Simulation summary

InGa4As2Sb3 [I-4m2]; HSE; calculated largest gap near E$_{F}$: 0.405 eV; calculated ε(lowest unoccupied) − ε(highest occupied): 0.405 eV
Sc-Co-Zn compound Sc$_{2}$Co$_{2}$Zn [Immm], (100) surface plane, 11.8-Å-thick slab; vdW-DF2; calculated energy gap: 0.0 eV
GaAlAsSb [Cm]; GGA-PBEsol; lowest optical-branch frequency at the BZ center (negative for an imaginary mode): 36.49 cm^-1
CaSb [P63/mmc], (11-20) surface, 14.2 Å film; HSEsol+SOC; calculated energy gap: 0.0 eV
Ni$_{6}$ZnCdO$_{14}$ (nickel zinc cadmium oxide) [R3]; GAM (remark: doubtful); hole effective mass (harmonic mean over directions): 7.492 m₀
RbTlI$_{2}$ (rubidium thallium iodide) [R$\bar{3}$m]; GGA-PBEsol (remark: doubtful: it relaxed to a cell whose proportions differ from the given one's by over 8%); hole effective mass (harmonic mean over directions): 1.253 m₀; isotropic shear modulus μ (Hill approximation): 5.96 GPa; modulus of elasticity (Hill average): 15.70 GPa; Voigt-Reuss-Hill Poisson ratio ν$_{VRH}$: 0.316; isotropic aggregate V$_{P}$: 2.096 km s⁻¹; polycrystalline shear wave velocity: 1.087 km s⁻¹
Ta-W-Mo compound TaWMo$_{2}$ [Immm], (010) surface plane, 4.5-Å-thick slab; rMS-RPBEl (remark: doubtful: it includes the strain energy of another functional's geometry); E$_{surf}$: 3.0 J/m²
Ga$_{2}$PAs (010) [P2$_{1}$/m], 9.8-Å-thick slab; HSE12; calculated energy gap: 1.6 eV; vs measured: bulk GaP0.5As0.5 (alloy, F-43m): band gap = 2.05 eV
Nb14WRh [Cmmm], neutral Nb vacancy (site 4 of 6), 32-atom cell; r²SCAN; D(E) averaged from about 0.4 eV below to about 0.4 eV above E$_{F}$: 1.095 states/eV per atom
Li$_{3}$TaNb$_{2}$Co$_{3}$Al$_{3}$ [Cc]; r²SCAN; isotropic shear modulus μ (Hill approximation): 88.40 GPa; modulus of elasticity (Hill average): 218.4 GPa; Voigt-Reuss-Hill Poisson ratio ν$_{VRH}$: 0.235; isotropic aggregate V$_{P}$: 6.196 km s⁻¹; polycrystalline shear wave velocity: 3.645 km s⁻¹; Debye temperature from elastic wave velocities: 506.1 K
Ag-Cu compound Ag$_{5}$Cu$_{4}$ [I4/mmm]; BEEF-vdW; D(E) averaged from about 0.2 eV below to about 0.2 eV above E$_{F}$: 0.303 states/eV per atom
TiS$_{2}$ (titanium sulfide) [I4$_{1}$/amd], Sc incorporated on the Ti sublattice (ScTi), site fraction 1/8; optB88-vdW; energy of substitution: -0.4 eV